Calculated properties

| compound | space group | method | formation energy from the elements [eV/atom] |
|---|---|---|---|
| cesium silver sulfide CsAg3S8 | R-3m, No. 166 | r2SCAN | -0.1 |
| RbB5C | Pmc21 | r2SCAN | -0.1 |